ferroelectric orthorhombic hafnium oxide, pair made of a carbon atom occupying an oxygen lattice site and a lanthanum atom occupying a hafnium lattice site, charge 0, spin 1/2, on the O site with 4 Hf at a mean 2.18 Å, about C1 symmetry | DD-PBE0 on HSE06 geometries (remark: the electron may be partly the host's own) | total spin population on the C atoms 0.59 electrons | total spin population on the Hf atoms 0.10 electrons | total spin population on the La atoms 0.02 electrons | total spin population on the O atoms 0.28 electrons
a 6-atom Al cluster on TiN(111), with a full layer of F in the places of the next N, lowest form found, unreacted with the surface | r2SCAN+rVV10 (remark: this method missed its lab check; the intact adatom is only metastable; a larger cell may hold a lower, longer shape; rests on an intact structure that is metastable against reacting with the surface; an idealized termination) | single-atom removal energy, referenced to an isolated adatom on the surface 1.94 eV
sapphire (alumina), pair made of a carbon atom occupying an oxygen lattice site and a silicon atom occupying an aluminum lattice site, charge 0, spin 1/2, about C1 symmetry, nucleus: Si with 5 O at 1.79 to 1.99 Å and 1 C at 1.80 Å, part of the defect, 1.8 Å from the atom with the most spin | DFT-HSE06 | local spin population from Voronoi analysis 0.012 electrons | integrated s spin density inside the atomic PAW sphere -0.005 electrons | PAW-sphere p spin population of the atom -0.003 electrons | d contribution to the site's PAW-sphere spin magnetisation 0.007 electrons
reaction Ir(Me-amd)(CO)* → Ir(Me-amd)* + CO* on Si-terminated IrSi(011) (axes b < a < c) precovered with 15.3 Si per nm², 1.57 nm² cell, Me-amd: N,N'-dimethylacetamidinate | harmonic transition-state theory on r2SCAN+rVV10//rev-vdW-DF2 (remark: the same calculation in rev-vdW-DF2 missed its lab check on clean surfaces' barriers; the surface itself rearranges; the layer rearranges into a higher form than its reference, and a lower one may exist; the layer is metastable) | 300 °C reverse rate constant per site at unit coverages, log10(k/s⁻¹) 3.5
h-boron nitride (P63/mmc, hexagonal), pair made of a carbon atom occupying a nitrogen lattice site and an oxygen atom occupying a nitrogen lattice site, at the measured lattice, charge +1, spin 1/2, about Cs symmetry, nucleus: B with 2 N at 1.43 to 1.44 Å and 1 C at 1.51 Å, 1.51 Å from the atom with the most spin | DFT-HSE06 (remark: in a test radical the isotropic part was over 25% off the all-electron value) | A(¹¹B) principal value (smallest in magnitude) -17.2 MHz | principal ¹¹B hyperfine coupling constant with the second-largest absolute value -18.0 MHz | largest-magnitude principal value of the ¹¹B hyperfine tensor -23.0 MHz | core-polarization correction to the ¹¹B Fermi-contact hyperfine coupling -0.05 MHz
Ge(111) surface with each topmost Ge atom bonded to one H atom, etch step (*Ge)Ge(OH)3 + H2O(g) + NH3(g) → *GeH + Ge(OH)4(g) + NH3(g) (H2O breaking the last Ge-Ge back bond, with NH3 as the proton's relay; once the site has reacted with 2 H2O), 1.25 nm² cell | HSE06-D3(BJ)//r2SCAN+rVV10 with a ωB97M-V cluster correction (remark: not checked against measurements; may include the relief of strain in an etched pit) | reaction energy from separated reactants to separated products -0.07 eV | ΔE (separated reactants → adsorbed products) -0.78 eV | ΔE_des for removal of both gas-phase products 0.71 eV
diamond (carbon), scandium at a substitutional site, charge -1 | DFT-r2SCAN (remark: such values missed their lab check; one k-point can split like atoms by about 0.3 eV) | C 1s binding-energy shift from the defect-free crystal in the initial-state approximation (average of 4 atoms 1.9 Å from the defect center) -3.48 eV | C 1s binding-energy shift from the defect-free crystal in the initial-state approximation (average of 12 atoms 2.6 Å from the defect center) -0.75 eV
Mo at the Rh(111)/N-terminated wurtzite AlN(000-1) coincidence interface, one solute atom per 0.75 nm², matched at 4:3 surface cells, rotated by 30°, AlN strained by -0.1% and -0.1% | DFT-r2SCAN (remark: this method missed its lab check; an idealized interface, with no sites tried inside the AlN; includes a transfer of charge that parted faces wouldn't have) | change in Griffith work of interfacial separation per solute atom (Rice-Wang, negative if embrittling), solute on the AlN fracture surface -0.35 eV | solute-induced change in the work of separation per unit area, with the solute left on the AlN fracture surface -0.07 J m-2
α-cristobalite SiO2(101) with 4.9 single silanols per nm², band of the O-H stretch of hydrogen-bonded OH bonded to Si (the higher in wavenumber of 2 such; one mode per cell) at the reacting site after the step Hf-O-H* + AlMe3 → Hf-O-AlMe2* + CH4 (earlier: HfCl4 binds at O-H and loses Cl as HCl, then H2O replaces the grafted group's Cl with OH, releasing HCl (three times)), 1.6 nm² cell | rev-vdW-DF2 (remark: the product may have lower forms) | average bond length for the stretching mode 0.986 angstrom
the third transition state in the aqueous cleavage of the Si-As bond of SiF3-AsH2 (a cluster model of arsenic-doped silicon) by HF2⁻, 3 further explicit waters, etchant at 1 mol/L, associative path; at this point: Si-As breaks and 2 H transfers | B3LYP-D4/C-PCM | Si–As distance to the leaving group 2.519 angstrom | magnitude of the imaginary vibrational frequency 950 cm-1
Ir(acac)(ads) + O(ads) → Ir(CH3C(O)CHC(CH2)O)(ads) + OH(ads) on Ir(100), acac: acetylacetonate | r2SCAN+rVV10//rev-vdW-DF2 (remark: the same calculation in rev-vdW-DF2 missed its lab check) | ETS − EIS, with the reactants adsorbed separately as the initial state 0.94 eV
reaction TiCpCl3* → TiCpCl2* + Cl* on Al-terminated γ-TiAl(110) precovered with 3.7 CH3CH(CH2)CH3 per nm², 1.37 nm² cell | r2SCAN+rVV10//rev-vdW-DF2 (remark: the same calculation in rev-vdW-DF2 missed its lab check on clean surfaces' barriers; the barrier may be too high, as the path starts above the reactants' lowest state; the surface itself rearranges; the energy of spin polarization is rev-vdW-DF2's; the layer rearranges into a higher form than its reference, and a lower one may exist; may include a further rebuilding of the surface; the slab's lower magnetic state isn't used) | saddle-point energy with respect to the gaseous reactant 0.17 eV